{"formula": "fluorite-type CoSi2", "sg": "Fm-3m", "case": "Fe substituting for Si, 1 in 32", "xc": "SevenNet-0 (machine-learned potential)", "substitution energy [eV]": -0.14}
{"formula": "B1 O3 Rh1", "sg": "R3̄c, rhombohedral", "case": "Rh-site Pt (PtRh), 1 out of 8", "xc": "GGA-PBEsol", "substitution energy [eV]": 1.98}
{"formula": "WC-type hafnium monosulfide", "case": "S-site Se (SeS), 1 out of 18", "xc": "PET-OMat-S (machine-learned potential)", "substitution energy [eV]": 0.82}
{"formula": "Pb3 Se2 Sn1 Te2", "sg": "R3m, rhombohedral", "case": "Te-site I (ITe) (next to 6 Pb), 1 out of 8", "xc": "r²SCAN", "substitution energy [eV]": 0.26}
{"formula": "CaSi₂ (calcium disilicide)", "sg": "I4₁/amd, tetragonal", "case": "Ca-site Cd (CdCa), 1 out of 18", "xc": "r2SCAN+D3(BJ)-ATM", "substitution energy [eV]": 3.30}
{"formula": "pyrite-type GeN₂", "case": "Ge-site Au (AuGe), 1 out of 8", "xc": "GGA-PBEsol", "remark": "doubtful", "substitution energy [eV]": 4.00}
{"formula": "Fe3Ga2", "sg": "R-3m", "case": "Ge substituting for Ga, 1 in 14", "xc": "GGA-PBEsol", "substitution energy [eV]": 0.14}
{"formula": "B4 Ca2 Ni1 Rh4", "sg": "Fmmm, orthorhombic", "case": "Rh-site Cu (CuRh) (site 1 of 2), 1 out of 12", "xc": "PET-OMat-S (machine-learned potential)", "substitution energy [eV]": 1.62}